Calculated properties

DFT-HSE06 gives a (112̄0) slab of lanthanum cobalt aluminum oxide La₂CoAlO₆ (R3̄, rhombohedral) (5.4 Å thick film) a net magnetization of 0.40 μB/atom. DFT-HSE06 predicts that a (100) slab of scandium manganese silicide ScMnSi (P4/nmm, tetragonal) (9.4 Å thick film) has a net magnetization of 1.06 μB/atom. DFT-HSE06 predicts that Sn2MnTe4 (C2/m) has a net magnetization of 0.56 μB/atom. TM gives Co₂PdNi₂ intermetallic (R3̄m, rhombohedral) a net magnetization of 1.00 μB/atom. DFT-PBEsol predicts that the (001) surface of KNaRu2O6 (C2/c) (3.4 Å film) (remark: not the ground state) has a net magnetization of 0.00 μB/atom. DFT-PBEsol gives Co₂ZnAl₃ intermetallic (P4/mmm, tetragonal) a net magnetization of 0.09 μB/atom. HISS gives a (100)-oriented perovskite CrInO₃ surface (10.7 Å thick film) (remark: not the ground state) a net magnetization of 0.60 μB/atom. r²SCAN+SOC predicts that TmCrO4 (I41/amd) has a net magnetization of 0.45 μB/atom. optPBE-vdW predicts that a (110) slab of potassium osmium bromide K₂OsBr₆ (C2/m, monoclinic) (11.7 Å thick film) has a net magnetization of 0.22 μB/atom. DFT-r2SCAN predicts that MnSe₄Sn₄Te (I4/m, tetragonal) has a net magnetization of 0.50 μB/atom. DFT-r2SCAN predicts that LuY₂Fe₃Co₆ intermetallic (R3̄m, rhombohedral) has a net magnetization of 1.21 μB/atom. DFT-r2SCAN predicts that a (001) slab of CoNi₄ intermetallic (I4/m, tetragonal) (5.2 Å thick film) has a net magnetization of 1.01 μB/atom. DFT-r2SCAN gives Rh₂Co₅Ni intermetallic (R3m, rhombohedral) a net magnetization of 1.43 μB/atom. MGGAC gives the (100) surface of CsCo2P2 (I4/mmm) (7.3 Å film) a net magnetization of 0.22 μB/atom. DFT-HSE06 gives the (110) surface of Mn4Co3Ni (P4/mmm) (6.0 Å film) a net magnetization of 2.72 μB/atom. HISS gives a (100) slab of Sc₄FeCo₃ intermetallic (I4/mmm, tetragonal) (4.3 Å thick film) a net magnetization of 0.50 μB/atom. DFT-PBEsol gives a (010) slab of RuCoCu₂Al₅ intermetallic (Imm2, orthorhombic) (18.5 Å thick film) a net magnetization of 0.07 μB/atom. DFT-PBEsol gives Co₂Pt₅Ni₃ intermetallic (C2/m, monoclinic) a net magnetization of 0.79 μB/atom. DFT-PBEsol gives a (101̄0) slab of MnSn intermetallic (P6/mmm, hexagonal) (16.9 Å thick film) a net magnetization of 1.08 μB/atom. DFT-r2SCAN predicts that the (110) surface of TiMnIrZn (F-43m) (6.3 Å film) (remark: doubtful) has a net magnetization of 0.75 μB/atom. vdW-DF-C09 predicts that a film, in (001) orientation, of Fe₂Ir₅Ni₂ intermetallic (slab thickness of about 11 Å, indexed in the ordered cell, Fe atoms nearest the surface replaced with Cu) has a net magnetization of 0.31 μB/atom. DFT (LDA) predicts that Cs2NiPdC4N4Br2 (I4/mmm) has a net magnetization of 0.14 μB/atom. DFT-PBEsol gives the (010) surface of monoclinic wolframite-type CuWO4 (P2/c) (5.5 Å film) (remark: not the ground state) a net magnetization of 0.16 μB/atom. MS0 predicts that a (101) slab of praseodymium iron silicide PrFe₂Si₂ (I4/mmm, tetragonal) (3.6 Å thick film) has a net magnetization of 0.26 μB/atom. DFT-PBEsol gives a film, in (101̄0) orientation, of GdPt₂In intermetallic (film thickness ~8 Å) a net magnetization of 1.77 μB/atom. r²SCAN+rVV10 predicts that a (110) slab of Fe₂CoNi₄ intermetallic (I4/mmm, tetragonal) (8.7 Å thick film) has a net magnetization of 1.53 μB/atom. DFT-PBEsol gives the magnesium lanthanum iron selenide MgLa₂FeSe₆ (R3̄, rhombohedral) a net magnetization of 0.14 μB/atom. DFT-HSE06 predicts that Ni₅Ag₃ intermetallic (Cmmm, orthorhombic) (remark: doubtful: the run may have ended in a false, metastable or unconverged electronic or spin state) has a net magnetization of 0.49 μB/atom. DFT-PBEsol predicts that Fe5Pd (P2/m) has a net magnetization of 2.23 μB/atom. PBEsol+SOC predicts that the (010) surface of Fe5Ni (C2/m) (3.6 Å film) (remark: not the ground state) has a net magnetization of 2.40 μB/atom. DFT-HSE06 predicts that Co₄CuGa₅ intermetallic (P4/mmm, tetragonal) has a net magnetization of 0.35 μB/atom. DFT-r2SCAN gives a film, in (110) orientation, of VIrCuGa intermetallic (t ≈ 10 Å, outermost Cu atoms replaced with Ag) a net magnetization of 0.20 μB/atom.